First-principles data

Formula & Symmetry & System & Method & Remark & Conduction-band effective mass [m_0] & observed \\
\hline
β-cristobalite SiO2 & I-42d & +6.75% shear strain between [100] and [001] & LDA & - & 0.82 & SiO2 (amorphous): electron mass = 0.5 m_e (film, tunnelling effective mass, thermally grown thin oxide, Fowler-Nordheim tunnelling) \\
C$_5$H$_{10}$CdN$_4$O$_4$S$_2$ & #19 & - & r2SCAN+D4 & doubtful: the cell isn't fully relaxed & 4.08 & - \\
C12H8O4S4 & C2221 & +2.4% biaxial strain in the (001) plane & r2SCAN+D3(BJ) & - & 1.99 & - \\
cesium rubidium silver telluride (CsRbAg$_6$Te$_4$) & #12 & -0.8% uniaxial deformation along [001] & HSE06 & - & 0.73 & - \\
SnGeO4 & Cmmm & +2.4% biaxial strain in the (100) plane & r²SCAN & - & 0.20 & - \\
yttrium zinc tin nitride (Y$_2$ZnSnN$_4$) & #6 & - & HSE12s & - & 0.17 & - \\
Ca6SO2Cl6 & P-31m & - & MGGAC & - & 0.84 & - \\
NaAl2S3I & Cm & on the lattice of AgAl2S3I & mBJ & - & 0.51 & - \\
Na$_2$H$_{16}$SO$_{12}$ & #2 & +2.25% equibiaxial strain in (001) & r2SCAN+D3(BJ) & - & 0.52 & - \\
C$_{22}$H$_{12}$Se$_4$ & #2 & at the lattice parameters of C$_{22}$H$_{12}$S$_4$ & PBEsol+D3(BJ) & - & 1.69 & - \\
C$_4$H$_3$As$_3$ & #7 & - & LDA & - & 1.75 & - \\
YSO & #8 & - & PBEsol & doubtful & 1.77 & - \\